Calculated properties

Calculations on Ba2HfOS3 (Immm, #71) (+1% biaxial strain in the (001) plane, other dimensions held) with SevenNet-0 (machine-learned potential) yield an E_strain of 2.824 meV per atom and a mean in-plane stress σ∥ (positive = tensile) of 1.790 GPa.
Calculations on vacancy-ordered double perovskite Cs2TeBr6 (Fm-3m) (-0.75% uniaxial strain along [001]) with PET-MAD-S 1.6 (machine-learned potential) yield an E_strain of 0.098 meV per atom and a stress along the uniaxial loading direction (positive for tension) of -0.102 GPa.
Calculations on Sc4In3N7 (I4/mmm) (-1% biaxial strain in the (001) plane) with PET-MAD-S 1.6 (machine-learned potential) yield an E_strain of 2.696 meV per atom and a mean in-plane stress σ∥ (positive = tensile) of -3.735 GPa.
With PET-MAD-S 1.6 (machine-learned potential), we obtain for indium gallium zinc oxide (InGaZnO4) (R3m, #160) (+1.5% biaxial strain in the (10-10) plane, other dimensions held) an E_strain of 6.199 meV per atom and a mean in-plane stress σ∥ (positive = tensile) of 5.491 GPa.
With SevenNet-l3i5 (machine-learned potential), we obtain for Ta7Co6 (R-3m) (-1% biaxial strain in the (0001) plane) an E_strain of 2.857 meV per atom and a mean in-plane stress σ∥ (positive = tensile) of -3.197 GPa.
Calculations on orthorhombic CsPbBr3 (Pnma) (+2% uniaxial strain along [001]) with DFT (r2SCAN) yield an E_strain of 0.766 meV per atom and a stress along the uniaxial loading direction (positive for tension) of 0.339 GPa.
With DFT-PBEsol, we obtain for chalcopyrite AISe (+2.4% uniaxial strain along [001]) an E_strain of 1.169 meV per atom and a stress along the uniaxial loading direction (positive for tension) of 0.605 GPa.
With MEAM (force field), we obtain for AlNi (C2/m, #12) (+1.5% biaxial strain in the (001) plane) (remark: doubtful: it relaxed to a cell whose proportions differ from the given one's by over 8%) an E_strain of 4.613 meV per atom and a mean in-plane stress σ∥ (positive = tensile) of 3.667 GPa.